{"formula": "YPtZn11", "sg": "C2/m", "xc": "r2SCAN meta-GGA", "formation energy [eV/atom]": -0.31}
{"formula": "CaLaIrZn", "sg": "Amm2", "xc": "r2SCAN meta-GGA", "formation energy [eV/atom]": -0.54}